{"formula": "Pd5Au", "sg": "Cmmm, orthorhombic", "xc": "DFT (PBEsol)", "DOS within ~0.2 eV of E_F [states/eV per atom]": 1.789}
{"formula": "PtNO2F6", "sg": "Cmmm, orthorhombic", "case": "at 2 GPa", "xc": "rev-vdW-DF2", "DOS within ~0.2 eV of E_F [states/eV per atom]": 0.677, "spin polarisation near the Fermi level [%]": -66.65, "maximum atom-resolved spin moment [Bohr magnetons]": 0.445}
{"formula": "Ge4SiC", "sg": "P3m1, trigonal", "case": "-3% biaxial strain in the (0001) plane", "xc": "MS2", "DOS within ~0.2 eV of E_F [states/eV per atom]": 0.151}
{"formula": "CoPt5", "sg": "P4/mmm, tetragonal", "case": "on the lattice of CoAu5", "xc": "DFT (PBEsol)", "DOS within ~0.2 eV of E_F [states/eV per atom]": 1.635, "spin polarisation near the Fermi level [%]": -18.79, "maximum atom-resolved spin moment [Bohr magnetons]": 2.086, "μ_orb of the most magnetic element [Bohr magnetons]": 0.071}
{"formula": "Fe5Co3NiPd", "sg": "Cm, monoclinic", "xc": "v2-sregTM", "DOS within ~0.2 eV of E_F [states/eV per atom]": 0.702, "spin polarisation near the Fermi level [%]": -61.61, "maximum atom-resolved spin moment [Bohr magnetons]": 2.856}
{"formula": "Cu2Ge3", "sg": "P6_3/mmc, hexagonal", "case": "on the lattice of Au2Ge3", "xc": "DFT (LDA)", "DOS within ~0.2 eV of E_F [states/eV per atom]": 0.509}
{"formula": "VHfCN", "sg": "R3m", "case": "+1.5% uniaxial strain along [1-100], other dimensions held", "xc": "DFT (PBEsol)", "DOS within ~0.2 eV of E_F [states/eV per atom]": 0.456, "⟨v_F⟩ [10⁵ m/s]": 3.982, "E_strained − E_unstrained [meV atom⁻¹]": 3.645, "uniaxial stress (tension positive) [GPa]": 7.631}
{"formula": "SnGe", "sg": "C2/m, monoclinic", "case": "+1.6% biaxial strain in the (001) plane", "xc": "vdW-DF2", "DOS within ~0.2 eV of E_F [states/eV per atom]": 0.055}
{"formula": "NbAu5", "sg": "Cmmm, orthorhombic", "xc": "DFT (LDA)", "DOS within ~0.2 eV of E_F [states/eV per atom]": 0.887}
{"formula": "Hf2PbC", "sg": "P63/mmc", "xc": "OFR2", "DOS within ~0.2 eV of E_F [states/eV per atom]": 0.381}
{"formula": "CoPtNi2Si5", "sg": "Imm2, orthorhombic", "case": "+1.5% biaxial strain in the (001) plane", "xc": "DFT (PBEsol)", "DOS within ~0.2 eV of E_F [states/eV per atom]": 0.397, "E_strained − E_unstrained [meV atom⁻¹]": 3.127, "average in-plane stress (σ_xx + σ_yy)/2 (tensile > 0) [GPa]": 2.568}
{"formula": "Sc2Ti6N", "sg": "Fm-3m, cubic", "case": "+3% uniaxial strain along [001], other dimensions held", "xc": "optB86b-vdW", "DOS within ~0.2 eV of E_F [states/eV per atom]": 1.462}
{"formula": "LaLuCu2O5", "sg": "Cm", "xc": "mBEEF", "DOS within ~0.2 eV of E_F [states/eV per atom]": 0.290}
{"formula": "MnS", "sg": "P6_3mc, hexagonal", "xc": "DFT (LDA)", "remark": "not the ground state", "DOS within ~0.2 eV of E_F [states/eV per atom]": 0.446, "⟨v_F⟩ [10⁵ m/s]": 1.508, "spin polarisation near the Fermi level [%]": -54.68, "maximum atom-resolved spin moment [Bohr magnetons]": 4.202, "experimental value": "ordered moment = 5 μB (wurtzite, for Mn)"}
{"formula": "Hf5Ru3", "sg": "P4/mmm, tetragonal", "xc": "DFT (r2SCAN)", "DOS within ~0.2 eV of E_F [states/eV per atom]": 0.641, "Voigt–Reuss–Hill shear modulus [GPa]": 89.72, "E_VRH [GPa]": 229.2, "elastic tensor component C11 [GPa]": 339.9, "elastic tensor component C12 [GPa]": 91.23, "elastic tensor component C13 [GPa]": 105.0}
{"formula": "Cu2CrBr6", "sg": "R3", "xc": "optPBE-vdW", "DOS within ~0.2 eV of E_F [states/eV per atom]": 1.039, "spin polarisation near the Fermi level [%]": 66.27, "maximum atom-resolved spin moment [Bohr magnetons]": 2.830}
{"formula": "Cu2Te", "sg": "C2/m, monoclinic", "xc": "r2SCAN+rVV10+SOC", "DOS within ~0.2 eV of E_F [states/eV per atom]": 0.225}
{"formula": "CoNiP", "sg": "P4/nmm, tetragonal", "case": "+3% biaxial strain in the (100) plane", "xc": "DFT (r2SCAN)", "remark": "doubtful: the average over energy may be far from the value at the Fermi level itself, and can even change the other way", "DOS within ~0.2 eV of E_F [states/eV per atom]": 0.200}
{"formula": "HFeOSe", "sg": "Pm", "case": "-3% biaxial strain in the (010) plane", "xc": "DFT (r2SCAN)", "DOS within ~0.2 eV of E_F [states/eV per atom]": 0.187, "maximum atom-resolved spin moment [Bohr magnetons]": 3.831, "E_strained − E_unstrained [meV atom⁻¹]": 6.258, "average in-plane stress (σ_xx + σ_yy)/2 (tensile > 0) [GPa]": -2.432}
{"formula": "Hf6CN2", "sg": "P-31m", "case": "-1.5% biaxial strain in the (10-10) plane", "xc": "r2SCAN+SOC", "DOS within ~0.2 eV of E_F [states/eV per atom]": 0.779, "E_strained − E_unstrained [meV atom⁻¹]": 9.241, "average in-plane stress (σ_xx + σ_yy)/2 (tensile > 0) [GPa]": -6.450}
{"formula": "MnIn2", "sg": "P4/mmm", "xc": "r2SCAN+SOC", "DOS within ~0.2 eV of E_F [states/eV per atom]": 0.514, "maximum atom-resolved spin moment [Bohr magnetons]": 3.659, "maximum absolute m_orb over all atomic sites [Bohr magnetons]": 0.012}
{"formula": "PdLi4", "sg": "Immm, orthorhombic", "xc": "hybrid DFT (HSE06)", "DOS within ~0.2 eV of E_F [states/eV per atom]": 0.271}
{"formula": "Ti2Pt3Ni3", "sg": "Pmmm, orthorhombic", "case": "+1% uniaxial strain along [010]", "xc": "LAK", "remark": "doubtful: the average over energy may be far from the value at the Fermi level itself, and can even change the other way", "DOS within ~0.2 eV of E_F [states/eV per atom]": 0.285}
{"formula": "PbAl2SnO6", "sg": "P4/mmm, tetragonal", "xc": "mBEEF", "DOS within ~0.2 eV of E_F [states/eV per atom]": 0.186}
{"formula": "Hg5Cu3", "sg": "P4/mmm, tetragonal", "xc": "hybrid DFT (HSE06)", "remark": "doubtful: it relaxed to a cell whose proportions differ from the given one's by over 8%", "DOS within ~0.2 eV of E_F [states/eV per atom]": 0.279}
{"formula": "Na6HgSn2", "sg": "C2/m, monoclinic", "xc": "revTPSS", "DOS within ~0.2 eV of E_F [states/eV per atom]": 0.159}
{"formula": "Zr2TaMn3", "sg": "P4/mmm, tetragonal", "xc": "optPBE-vdW", "DOS within ~0.2 eV of E_F [states/eV per atom]": 1.055, "maximum atom-resolved spin moment [Bohr magnetons]": 0.001}
{"formula": "NbZrW2C4", "sg": "P2/m, monoclinic", "case": "on the lattice of HfZrW2C4", "xc": "r2SCAN+SOC", "DOS within ~0.2 eV of E_F [states/eV per atom]": 0.349}
{"formula": "ScIrCoGe", "sg": "F-43m, cubic", "case": "at 5 GPa", "xc": "DFT (PBEsol)", "DOS within ~0.2 eV of E_F [states/eV per atom]": 0.342, "⟨v_F⟩ [10⁵ m/s]": 4.170, "spin polarisation near the Fermi level [%]": 79.33, "maximum atom-resolved spin moment [Bohr magnetons]": 0.938}
{"formula": "GaAlAsBi", "sg": "Pmn2_1, orthorhombic", "xc": "GAM", "DOS within ~0.2 eV of E_F [states/eV per atom]": 0.030}
{"formula": "InGa2BSb4", "sg": "R3m, rhombohedral", "xc": "hybrid DFT (HSE06)", "DOS within ~0.2 eV of E_F [states/eV per atom]": 0.035}
{"formula": "Al3Mo2Cu", "sg": "P4/mmm, tetragonal", "xc": "DFT (PBEsol)", "DOS within ~0.2 eV of E_F [states/eV per atom]": 0.549}